DFT results

Gd2Zr2O7 in Fd-3m, U: 5, valence: 3 | r²SCAN+U, with Gd³⁺ and U = 5 eV | top of the occupied 4f states (r2SCAN+U): -5.3 eV | r2SCAN+U energy of the lowest unoccupied 4f state: 6.6 eV